Computed values

| compound | symmetry | system | functional | remark | result |
|---|---|---|---|---|---|
| CsNaSeF₆ | P312 | - | PBEsol+D3(BJ) | - | volume per atom 19.4 A^3/atom |
| Cu₂CdSnSeTe₃ | Cm | -1.5% [010] uniaxial strain | r²SCAN | without LO-TO splitting | ω_max(Γ) 203 1/cm |
| ordered In₀.₆Ga₀.₂Al₀.₂N | R3m | ε_biax = -1.5% in the (10-10) plane | r2SCAN+D4 | - | calculated direct band gap 0.598 eV |
| Ir₂Si | Fm-3m | - | r2SCAN+rVV10 | - | heat of formation -0.50 eV per atom |
| InAl₂NSb₂ | Imm2 | - | PET-MAD-S 1.6 (machine-learned potential) | without LO-TO splitting | ω_max(Γ) 723 1/cm |
| ordered Sr₀.₇₅Ca₀.₂₅Br₂ | I4/mmm | +1.5% [001] uniaxial strain | HSE06 | - | calculated Eg 5.12 eV |
| HfZr2N3 | P-6m2 | - | r²SCAN | - | heat of formation -1.89 eV per atom |
| Ba₃Sb₂O₈ | R-3m | ε_biax = +1.2% in the (0001) plane | PET-OMat-S (machine-learned potential) | without LO-TO splitting | ω_max(Γ) 752 1/cm |